Computed values

Q: What does PBE give for InGa2AlO6 (No. 146) (under biaxial strain of +1% in the (0001) plane)?
A: The theoretical E_g is 2.3 eV.

Q: What does MACE-MPA-0 (machine-learned potential) give for TiWO5 (No. 38)?
A: The volume is 14 Å³ per atom.